Calculated properties

According to r2SCAN ΔSCF on r2SCAN+rVV10 geometries, a surface Si atom (bonded to H and 2 Si, and to C of the adsorbate; 1.4 Å below the adsorbate-free surface's top heavy atom) beside reacted NiCp2 (inserted into a surface Si-Si bond) on Si(100)-(2×1) with every dimer capped by one OH and one H, the OH groups aligned on one side of the row (coverage 0.85 per nm²) (remark: its lab check passed, but had no case like this; the surface is metastable, as it has a lower form; other products may be lower) has a Si 2p3/2 binding energy (referenced to the vacuum level of the adsorbate-free surface, calibrated to one measured line) of 103.91 eV, an EB(Si 2p3/2) − EB(substrate Si 2p3/2) of 0.34 eV, an initial-state contribution to the Si 2p3/2 core-level shift relative to the substrate peak of -0.07 eV and a relaxation contribution to the Si 2p3/2 chemical shift with respect to the substrate peak of 0.41 eV.
According to PBEsol ΔSCF on r2SCAN+rVV10 geometries, a Si atom (in Cl2Si; bonded to 2 Cl, and to 2 O of the surface) of the adsorbed product of the step SiCl3* → SiCl2* + Cl* (earlier: Si2Cl6 dissociates at its bond to SiCl3; SiCl3 = trichlorosilyl) on bare monoclinic-phase ZrO₂ (1̄11) substrate (coverage 0.75 per nm²) (remark: its lab check passed, but had no case like this; the product may have lower forms) has a Si 2p3/2 binding energy (referenced to the vacuum level of the adsorbate-free surface, calibrated to one measured line) of 107.07 eV.
At the r2SCAN ΔSCF on r2SCAN+rVV10 geometries level, a Si atom (in C8H20N2Si; bonded to H and 2 N, and to 2 Mo of the surface) of reacted SiH2(NEt2)2 (split into C8H21N2Si (on Mo) and H (on Mo)) on bare Mo(110) (coverage 0.65 per nm²) (remark: its lab check passed, but had no case like this; other products may be lower) shows a BE(Si 2p3/2) relative to the Fermi edge with single-line experimental calibration of 100.58 eV.
According to RPBE ΔSCF on r2SCAN+rVV10 geometries, a Si atom (bonded to 4 Cl, and to Ta of the surface) of intact adsorbed SiCl4 on bare cubic TaN(100), distorted (coverage 0.65 per nm²) (remark: its lab check passed, but had no case like this; the thin slab distorts; the surface is metastable, as it has a lower form; partly dissociated, with a bond stretched by over 18%; the slab is probably too thin, so it may be 0.4 eV off; at best metastable, as a reacted form is lower) has a BE(Si 2p3/2) relative to the Fermi edge with single-line experimental calibration of 101.76 eV.